First-principles data

PET-OMAD-S (machine-learned potential) gives a (11-20)-oriented surface of ZrTaC<sub>2</sub> (R-3m, rhombohedral) (slab thickness = 4.8 Å) a specific surface energy of 3.71 J/m2. DFT-PBE gives CdZn<sub>3</sub>O<sub>4</sub> (Amm2, orthorhombic) an atomic volume of 14.1 Å³/atom. DFT-r2SCAN gives a (11-20)-oriented surface of SnGe (R-3m, rhombohedral) (H-capped slab of thickness 8.6 Å) a calculated lowest direct bandgap of 0.742 eV. PBE+D3 predicts that a (10-11) film of Li<sub>3</sub>Al<sub>2</sub> (roughly 11 Å in thickness, a {411} face of the cubic parent, outermost lithium substituted with cadmium) has a N(E) within ~0.2 eV of E<sub>F</sub> of 0.241 states/eV per atom. DFT-PBE gives Sb replacing Zn in MgZnO<sub>2</sub> (P4/mmm, tetragonal) (+3% (001) epitaxial strain, dopant fraction 1/8) a substitutional energy of 3.70 eV. DFT-PBE predicts that NaAgSc2Te3Se (P4/mmm) has a N(E) within ~0.4 eV of E<sub>F</sub> of 0.302 states/eV per atom. DFT-PBEsol predicts that a (100)-oriented surface of HfNiSi<sub>2</sub> (Pmn2<sub>1</sub>, orthorhombic) (slab thickness = 3.9 Å) (remark: doubtful: it includes the strain energy of another functional's geometry) has a specific surface energy of 1.84 J/m2. LAK gives neutral O in an interstitial position in HfWC (P3m1, trigonal) (supercell size: 27 atoms) a N(E) within ~0.4 eV of E<sub>F</sub> of 0.349 states/eV per atom. DFT-PBEsol predicts that Pb substituting for Al (site 1 of 3) in Ga3Al3AsP5 (P1) (1 in 9) (remark: doubtful: the moment doesn't fit the electron count, so bands are partly filled on this k-mesh) has a net μ<sub>spin</sub> per cell of 0.823 μ_B and a max. atomic spin moment m<sub>s</sub> of 0.086 μ_B. DFT-PBEsol gives a (110)-oriented surface of ScGe (scandium monogermanide) (Cmcm, orthorhombic) (slab thickness = 11.1 Å) a WF of 2.57 eV. revPBE gives a (001)-oriented surface of HfZrO<sub>4</sub> (HZO) (P2<sub>1</sub>/m, monoclinic) (slab thickness = 7.1 Å) (remark: doubtful: it includes the strain energy of another functional's geometry) a specific surface energy of 1.07 J/m2. DFT-PBEsol predicts that CdMg2Zn2Te5 (Pm) has a formation energy per atom of -0.54 eV per atom. HSE06@PBE predicts that In<sub>2</sub>GaAl<sub>2</sub>As<sub>5</sub> (Cm, monoclinic) has a calculated energy gap of 1.29 eV. MACE-MPA-0 (machine-learned potential) gives neutral interstitial N in NbVN<sub>2</sub> (Pmm2, orthorhombic) (32-atom cell, chemical potentials of the pure elements) an energy of formation of 1.67 eV. DFT-r2SCAN gives a (010)-oriented surface of alumotantite (aluminum tantalate) (slab thickness = 5.6 Å) a conduction band minimum below the vacuum level of 2.79 eV. DFT (LDA) predicts that a neutral Al-on-Mg antisite in MgAl2 (P-3m1) (27-atom cell, Al-rich) has an energy of formation of -0.03 eV. MACE-MPA-0 (machine-learned potential) predicts that a (11-20)-oriented surface of RuCuAl<sub>4</sub> (R-3m, rhombohedral) (slab thickness = 8.2 Å) has a specific surface energy of 1.15 J/m2. SCAN predicts that a (001) film of AgCl (silver chloride) (thickness ≈ 11 Å, Na substituted for the outermost Ag) has a conduction band minimum below the vacuum level of 2.75 eV. DFT-PBE gives Ta<sub>2</sub>Ag<sub>3</sub>W<sub>3</sub> (R-3m, rhombohedral) a theoretical density of 15.08 g/cc, a mean nearest-neighbour distance of 2.805 Å, a cell length a of 9.155 Å, a unit-cell edge length c of 5.631 Å, a mean bond length at the Ta site for 8-fold coordination of 2.807 Å and a mean bond length at the Ag site for 8-fold coordination of 2.807 Å. r2SCAN+D3(BJ) gives a (110)-oriented surface of β-lithium aluminide (Fd-3m, cubic) (slab thickness = 6.7 Å) (remark: doubtful) a N(E) within ~0.2 eV of E<sub>F</sub> of 0.233 states/eV per atom. DFT (LDA) predicts that a sheet of Bi<sub>3</sub>SbTe<sub>6</sub> (Cm, monoclinic) (number of layers: 2) has a valence band maximum below the vacuum level of 5.13 eV. MACE-MPA-0 (machine-learned potential) gives Sn<sub>3</sub>CSi<sub>20</sub> (P3m1, trigonal) an atomic volume of 21.1 Å³/atom. PET-OMat-S (machine-learned potential) predicts that Na substituting for K in K2TaNbO6 (Fm-3m) (1 in 8) (remark: doubtful: the cell's symmetry or starting geometry may have kept it from a lower structure) has a substitutional energy of 0.12 eV. DFT-PBE gives neutral interstitial Sc in YSc<sub>2</sub>N<sub>3</sub> (C2/m, monoclinic) (24-atom cell, chemical potentials of the pure elements) an energy of formation of 6.34 eV.